Compound; Space group; Case; Theory; Remark; Result; expt.
Ba3 O3 Si1; Cmce; -; DD-r²SCANH with spin-orbit coupling; -; DD-r2SCANH minimum direct gap minus fundamental gap 0.00 eV; -
CoPS; P213; -; DFT-PBE; -; computed min. direct gap 1.43 eV; -
AcN; Fm-3m; -; optB88-vdW; -; formation energy from the elements -1.30 eV per atom; -
Cu2 Ni1 O4; Pmma; -; DFT (r2SCAN); the magnetic order is undecided; magnetic moment per atom 0.28 μB/atom; -
Ge1 K1 P1 Rh2; Pnma; -; PBEsol, at 300 K with vibrations; -; finite-temperature volume V at room temperature (DFT-PBEsol, vibrations included) 20.74 Å^3/atom; -
LiGd2MoO6; P-1; -; DFT (r2SCAN); -; mean atomic volume 12.9 Å^3/atom; -
Al8 Mn4 Y1; I4/mmm; -; DFT-PBE; -; magnetic moment per atom 0.00 μB/atom; -
GdZnI5; P-1; -; r²SCAN+rVV10; -; mean atomic volume 40.3 Å^3/atom; -
As1 Mn1; P6_3/mmc; -; DFT (r2SCAN); -; "volumetric mass density 6.03 g/cm3; decomposition energy (negative if stable) 30 meV per atom; E_coh 3.47 eV per atom; electronic DOS g(E_F) 0.30 per eV per atom"; As1 Mn1 (phase not stated): density = 6.18 g/cm³ (hexagonal)
Mn1 O6 Tc2 Zn1; R3; -; r²SCAN+U; -; formation energy from the elements -1.78 eV per atom; -
Cs1 O4 Rh1 Ti1; Pmmn; -; r²SCAN+rVV10; -; bulk modulus B_0 82 GPa; -
NiCoF5; C2; -; r²SCAN+U; -; formation energy from the elements -2.17 eV per atom; -
Li13 Sn5; P-3m1; -; DFT-PBE; -; magnetic moment per atom 0.00 μB/atom; -
Co2 Hg1 O4; Fd-3m; without spin polarization; DFT (r2SCAN); -; "elastic shear modulus 51 GPa; elastic modulus 141 GPa"; -
Mg2 Ni3 O8; C2/m; without spin polarization; DFT (r2SCAN); -; formation energy from the elements -1.56 eV per atom; -
F8 Re1 Sn1; Cmmm; -; DFT (r2SCAN); -; "volumetric mass density 5.94 g/cm3; E_coh 4.16 eV per atom"; -